First-principles data

crystal; symmetry; system; theory; work function [eV]; observed
monoclinic GeNi2Si(001) slab; P21/m; 11.3 Å film; rev-vdW-DF2; 4.67; -
CoAuGeSi; Pmn21; (100) surface, 3.6 Å film; GGA-PBE; 4.55; -
Ti2Mo2CN; I-4m2; (100) surface, 8.5 Å film; r²SCAN; 3.88; -
orthorhombic TiSi2 (titanium disilicide); Immm; (010) surface plane, 5.1 Å film; RPBE; 4.15; TiSi2 (Fddd): work function 4 eV (approximate mid-value of reported values)
lautite (AsCuS); -; (001) surface plane, 10.9 Å film; GGA-PBE; 4.87; -
FeB-type lanthanum monosilicide(001) slab; -; 11.9 Å film; PBE+D3(BJ); 3.16; -
NaCl-type lutetium monoselenide(110) slab; -; 9.8 Å film; GGA-PBE; 3.14; -
InSn; C2/m; (010) surface, 11.3 Å film; GGA-PBE; 4.05; -
orthorhombic N4Nb3Ta(100) slab; Imm2; 5.9 Å film; GGA-PBEsol; 3.94; -
hexagonal AsNi2P(11-20) slab; P-6m2; 3.5 Å film; GGA-PBEsol; 4.81; -
GaP (gallium phosphide); -; (0001) thin film, about 13 Å thick; r²SCAN; 4.57; -
hexagonal BiMn2Sb(11-20) slab; P-6m2; 6.3 Å film; WC; 4.17; -